First-principles data

Na3Cl2Br (I4/mmm)
functional: r2SCAN
lattice constant a: 4.042 Å
lattice constant c: 17.08 Å
density: 2.615 g/cm³
mean distance to the nearest neighbour: 2.790 Å
shortest distance between two atoms: 2.756 Å

SiO2 (P1), Al substituting for Si (site 1 of 4), 1 in 8
functional: PBEsol
lattice constant a: 4.948 Å
lattice constant b: 7.156 Å
lattice constant c: 7.166 Å
mean distance from the doped site to its 4 nearest neighbours: 1.744 Å
change in volume per atom: 2.311 %

Cr3Si (Fm-3m)
functional: PBEsol
lattice constant a: 5.639 Å

B20 CoSi (P213)
functional: PBEsol
lattice constant a: 4.385 Å
experiment: a = 4.447 Å (FeSi type (B20), X-ray diffraction)

Sn4C3Ge (R3m)
functional: PBE
lattice constant a: 3.748 Å
lattice constant c: 38.09 Å
density: 6.273 g/cm³
mean distance to the nearest neighbour: 2.264 Å
shortest distance between two atoms: 2.208 Å

ordered ZnS0.6Te0.4 (C2)
functional: PBEsol
lattice constant a: 12.57 Å
lattice constant b: 5.635 Å
lattice constant c: 8.899 Å
density: 5.043 g/cm³
mean distance to the nearest neighbour: 2.386 Å
β of the conventional cell: 134.9 °

NbVN2 (P-6m2)
functional: PBE
lattice constant a: 2.866 Å
lattice constant c: 5.532 Å

ilmenite-type SnMgO3, Li incorporated on the Mg sublattice, on 1 of 8 sublattice sites
functional: r2SCAN
lattice constant a: 5.274 Å
lattice constant c: 14.11 Å
mean distance from the doped site to its 6 nearest neighbours: 2.220 Å
change in volume per atom: 0.349 %